DFT results

Within r2SCAN+U, Li2RaMnV2O8 (P-3) is found to have a Mn 3d PDOS per atom integrated over occupied states of 5.1, a centroid of the occupied Mn 3d PDOS (E_VBM = 0) of -2.11 eV, a V 3d PDOS per atom integrated over occupied states of 3.0, a centroid of the occupied V 3d PDOS (E_VBM = 0) of -4.14 eV, an O 2p PDOS per atom integrated over occupied states of 5.0 and a centroid of the occupied O 2p PDOS (E_VBM = 0) of -3.19 eV. Within DFT-r2SCAN, Ca7TiN6 (Ibam) is found to have a ΔE_f of -1.18 eV/atom. LaCu2Ag (R-3m) was studied in DFT-r2SCAN, where its mean Bader charge on lanthanum atoms equals 1.45 e, its mean Bader charge on copper atoms equals -0.46 e and its mean Bader charge on silver atoms equals -0.53 e. Within DFT-r2SCAN, GaAm2SbO7 (Imma) is found to have a magnetization of 1.00 T.